First-principles data

| Compound | Symmetry | Case | Functional | Calculated band gap [eV] | measured |
|---|---|---|---|---|---|
| triclinic Ba1 H1 Sb1 | P1 | under biaxial strain of +1.5% in the (010) plane | HSE | 0.9 | - |
| FeCo2Rh | I4/mmm | - | HSE | 0.0 | - |
| monoclinic C2 Cl6 Zn1 | P21/c | at 2 GPa | HSE06+D3 | 4.7 | - |
| tetragonal P1 Sb2 Sc4 Se1 | P4/mmm | at the lattice parameters of Sc4As2PSe | GGA-PBEsol | 0.0 | - |
| Ca6W2N6O | R-3 | at 6 GPa | AM05 | 1.1 | - |
| triclinic C15H10O2 | P-1 | at 1 GPa | DD-r2SCANH | 3.3 | - |
| orthorhombic Co1 Fe2 Ge8 Ni1 | Immm | under biaxial strain of -0.8% in the (010) plane | HSE12s | 0.0 | - |
| monoclinic Nb1 Ta8 V5 | Pm | [100] axis strained uniaxially by -3% | SG4 | 0.0 | - |
| trigonal ordered Zn2Sn0.5Si0.5O4 | P3m1 | - | DD-RSH-CAM | 4.5 | - |
| rhombohedral Ag1 Co1 | R-3m | - | DFT-LDA | 0.0 | - |
| trigonal Ag4 Co3 Cu1 | P3m1 | - | optB86b-vdW | 0.0 | - |
| monoclinic Hg4 Pb1 S3 Se2 | C2/m | at the lattice parameters of PbCd4S3Se2 | DFT-LDA | 0.0 | - |
| rhombohedral phosphorus (P) | R-3m | - | r2SCAN+D3(BJ) | 2.5 | P (black phosphorus, orthorhombic, Cmce): band gap = 0.34 eV (direct, bulk, approximate) |
| CaO4 | C2/c | on the lattice of BaO4 | r²SCAN | 0.0 | - |
| trigonal Al6 As1 N1 P4 | P3m1 | at 8 GPa | M06-SX | 1.2 | - |
| orthorhombic CH2ClI | Pna21 | under biaxial strain of +0.5% in the (001) plane | rVV10 | 3.1 | - |
| trigonal ordered NaTaSe1.5S0.5 | P3m1 | under biaxial strain of -1% in the (0001) plane | B1WC | 1.1 | - |
| monoclinic C6 Cl4 O6 Ru2 | C2/m | at 2 GPa | DD-RSH-CAM | 5.8 | - |
| rhombohedral Cu3 Mg2 O6 Sb1 | R-3c | under biaxial strain of -2.4% in the (10-10) plane | DFT-LDA | 1.3 | - |
| ZrSe3 | Cmcm | at 1 GPa | HSE06+D3(BJ) | 0.9 | ZrSe3 (ZrSe3 type, P21/m) at ambient pressure: optical gap = 1.2 eV (optical absorption) |
| SrMgSi | Pnma | -2% uniaxial strain along [100] | HSE | 0.3 | - |
| C4H6As10 | P21/c | - | rVV10 | 0.2 | - |
| BaTiO3 | Pm-3m | at 12 GPa | HSEsol | 3.2 | BaTiO3 (Pm-3m) at ambient pressure: band gap = 3.41 eV (thermal gap from high-temperature equilibrium conductivity (above 600 C), conductivity minimum vs PO2) |
| rhombohedral Ag2 Cu4 Ni1 | R3m | - | optPBE-vdW | 0.0 | - |